Compound; Space group; Case; Functional; Remark; Result; measured
ordered WGe0.5Si1.5 (010); P21/m, No. 11; 9.1 Å thick layer; HSE03+SOC; -; work function 4.38 eV; -
InPb2I5; Fmmm, No. 69; -; TASK; -; "theoretical widest gap near the Fermi level 2.770 eV; theoretical gap between filled and empty levels 2.770 eV"; -
IrAu8 (110); I4/mmm, No. 139; 12.2 Å thick layer; r²SCAN; -; density of states within about 0.2 eV of the Fermi level 0.486 states/eV per atom; -
C (111); Fd-3m, No. 227; 6.2 Å slab, dangling bonds saturated with H; HSE06; -; theoretical smallest direct gap 3.697 eV; bulk C (diamond, Fd-3m): smallest direct gap 7.3 eV (298 K)
Y3Ir2Pd; Cmmm, No. 65; neutral point defect Pd_Ir, supercell of 24 atoms; optB88-vdW; -; density of states within about 0.4 eV of the Fermi level 0.481 states/eV per atom; -
TiIrSi; P31m; Mn substituting for Ti, 1 in 9; r²SCAN; -; "density of states within about 0.4 eV of the Fermi level 0.566 states/eV per atom; spin polarisation near the Fermi level -1.25 %; net spin moment of the cell 3.404 μB; largest spin moment on one atom 3.839 μB"; -
GdCuOSe (100); P4/nmm, No. 129; 3.9 Å thick layer; SevenNet-0 (machine-learned potential); -; surface energy 0.60 J/m²; -
Nb3B2; P4/mbm, No. 127; point defect Ti_Nb (6-fold site), 1 in every 18 substituted; r2SCAN+SOC; -; substitution energy 0.19 eV; -
La2VPt3Si4; P-4m2; neutral Pt interstitial, 30-atom cell, from the pure elements; r²SCAN; doubtful; formation energy 1.86 eV; -
NbSnS3Se; P3m1, No. 156; point defect As_S (site 6 of 6), 1 in every 18 substituted; r2SCAN+D3(BJ)+SOC; -; density of states within about 0.4 eV of the Fermi level 0.327 states/eV per atom; -
Hf6PdRhCo2Cu2Al6; P-6, No. 174; -; GGA-PBEsol; -; theoretical band gap 0.00 eV; -
B11 TiAu; P4/nmm, No. 129; point defect Cd_Au, 1 in every 16 substituted; HSE06; -; substitution energy 0.69 eV; -
FeRh2Al3; P4/mmm, No. 123; -; HSE06; -; density of states within about 0.2 eV of the Fermi level 0.191 states/eV per atom; -
MnFe2Pt2Ni (110); P4/mmm, No. 123; 7.6 Å thick layer; GGA-PBEsol; not the ground state; net magnetic moment 1.87 μB per atom; -
CaGe2O5; P-1; H substituting for O (site 1 of 5), 1 in 20; r²SCAN; -; substitution energy 4.55 eV; -
NbO; Pm-3m, No. 221; point defect W_Nb, 8.33% W-doped; PBEsol+DMFT; -; "largest lasting moment of a d shell in the paramagnet 0.119 μB; largest instantaneous moment of a d shell 1.594 μB"; -